Within transition-state theory on r2SCAN+rVV10, the reaction MoOCl4 → MoCl4* + O* on (0001) surface of ruthenium with all fcc hollow sites occupied by hydrogen atoms (1.01 nm² cell, gas at 10 Pa) (remark: this method missed its lab check on sticking probabilities; another reaction may be faster; crowded by its periodic images; the adsorbed molecule is an ion; the product can fall back, so it assumes a further step that takes 1 s; with estimated vibrations) is found to have a common logarithm of the net per-site reaction rate in s⁻¹ at 150 °C, competition from other reactions ignored of -14.5, a common logarithm of the net per-site reaction rate in s⁻¹ at 250 °C, competition from other reactions ignored of -14.0, a common logarithm of the net per-site reaction rate in s⁻¹ at 350 °C, competition from other reactions ignored of -13.7 and a common logarithm of the net per-site reaction rate in s⁻¹ at 450 °C, competition from other reactions ignored of -13.4.
The reaction N-H* + RuCp2 → N-Ru(C5H5)* + CpH (RuCp2 = bis(cyclopentadienyl)ruthenium) on β-Si3N4(0001) surface terminated with 6.0 Si-H and 6.0 NH groups per nm² (1.50 nm² cell, gas at 10 Pa) was studied in transition-state theory on r2SCAN+rVV10 (remark: this method missed its lab check on sticking probabilities; other bonds change too; with estimated vibrations), where its common logarithm of the net per-site reaction rate in s⁻¹ at 150 °C, competition from other reactions ignored equals -29.3, its common logarithm of the net per-site reaction rate in s⁻¹ at 250 °C, competition from other reactions ignored equals -23.7, its common logarithm of the net per-site reaction rate in s⁻¹ at 350 °C, competition from other reactions ignored equals -19.9 and its common logarithm of the net per-site reaction rate in s⁻¹ at 450 °C, competition from other reactions ignored equals -17.1.